DFT results

hybrid DFT (HSE06) predicts that Rb4TiO4 in P-1 has a theoretical least direct gap of 4.40 eV. DFT (r2SCAN) gives LaPtGeSi2 in P4/nmm a density of 8.15 g/cm³, a cohesive energy of 5.37 eV/atom and a states at Fermi level of 0.175 per eV per atom. DFT-PBE predicts that the Si(NH)–Si dimer terminated by H3C (left) and Cl (right) at a strain of +1.5% has a strain and crowding energy of 1.12 eV per dimer. DFT (r2SCAN) gives ZrCuSn in Pnma a volume of 19 Å³ per atom. hybrid DFT (HSE06) gives InSnF3 in R-3 a theoretical band gap of 2.7 eV. DFT (r2SCAN) gives ScPd3 in P63/mmc a magnetic moment of 0.0 μB per atom. optB86b-vdW predicts that TlSbF8 in P-1 has a formation energy of -2.1 eV per atom. r2SCAN+rVV10 predicts that CsS2 in P1 has a volume of 33 Å³ per atom. Our DFT code (PBEsol) predicts that Si: the Si(001) surface with 1 As, 1 P, 1 Si and 2 H added, structure e21d1c has an energy from the start of -2.88 eV. r2SCAN+rVV10 predicts that RbTa2PS2 in P6_3/mmc has a volume of 19 Å³ per atom. DFT (r2SCAN) predicts that Re2Os2Pt in Cmcm has a volume of 14 Å³ per atom. DFT (r2SCAN) gives RhPtGa2 in Fm-3m a density of 12.80 g/cm³, an energy above competing phases of 142 meV/atom, a cohesive energy of 4.78 eV/atom and a states at Fermi level of 0.72 per eV per atom. DFT (r2SCAN) gives Pt2CuGa (100) in P4/mmm a work function of 4.7 eV. Our DFT code (r2SCAN) gives gallium-doped germanium grown at 425 °C with a dopant concentration of 10^19.95 cm⁻³ a log10 of the holes per cm³ of 19.95, an acceptor level of 0.00847 eV and a supersaturation of -0.376 eV. DFT (r2SCAN) gives TbThAl4 in P6/mmm a density of 6.29 g/cm³, an energy above competing phases of 33 meV/atom and a states at Fermi level of 0.31 per eV per atom. an independent-particle absorption spectrum (r2SCAN, shifted to HSE06's gap) predicts that cadmium metaphosphate in I-4 (gap: HSE06, wavelength: 589, thickness: 500) has a Abbe number of 68.5. rev-vdW-DF2 predicts that GaTeI in Pmn2_1 has a density of 5.12 g/cm³ and an energy above competing phases of -29 meV/atom. Experimentally, GaTeI (phase not stated) has a density of 4.75 g/cm³. DFT (r2SCAN) predicts that Li3Pd (111) in Fm-3m has a work function of 2.9 eV. r2SCAN+rVV10 gives K3Cd2F7 in Cmc21 a formation energy of -2.8 eV per atom. DFT (r2SCAN) predicts that Tl2Sr3Pb2F12 in C2/m has a formation energy of -3.2 eV per atom. VASP (PBE-D3) predicts that CFI-type SiO2 at 380 K and 1 bar (10% SF6 in N2, emptied to 0.02 bar) has a share released of 49.6 %. RPBE predicts that NpAl2Si (111) in P4/mmm has an adsorption energy of H by RPBE of -0.30 eV, an adsorption energy of CO by RPBE of -0.93 eV and an adsorption energy of H less that of CO by RPBE of 0.63 eV. DFT (r2SCAN) predicts that a Va_Si^0 center in kyanite (Al2SiO5) (Si-rich) has a formation energy of 14.8 eV. HSE (32% exact exchange) defect energies with charge neutrality gives 10^19.45 cm⁻³ Si in AlGaN with 30% Al, grown at 1150 °C and Δμ(N) = −1 eV (remark: the most electrons that any dose of the donor gives) a log10 of the doping limit per cm³ of 19.72. Our DFT code (PBEsol) gives MoTe2: monolayer MoTe2 with 3 Mo added, structure 71f89e an energy from the start of -0.83 eV. r2SCAN+rVV10 gives LiBiCr2O8 in R3 a volume of 15 Å³ per atom. PET-MAD (on structures that it relaxed, not DFT) gives the (131) surface of LaNiGa2 in Cmcm a barrier to splitting gaseous NH3 by a learned potential, which relaxed the structures of 0.08 eV and a barrier to splitting adsorbed NH3 by a learned potential, which relaxed the structures of 1.00 eV. PBEsol barriers and modes in the five-frequency model gives Tl-doped Cu (dilute limit, −0.5 GPa, 500 °C) (remark: positive pressure is hydrostatic tension) a log10 of the solute's D in cm²/s of -13.78. hybrid DFT (HSE06) gives RbNa5Be8O11 in P-1 a theoretical band gap of 5.5 eV. r2SCAN+rVV10 predicts that Ba2SnP2 in Pnma has a volume of 35 Å³ per atom. DFT (r2SCAN) predicts that NaLuTiO4 in Pnma has a magnetic moment of 0.0 μB per atom. DFT (r2SCAN) predicts that CaAuPb in F-43m has a magnetic moment of 0.0 μB per atom.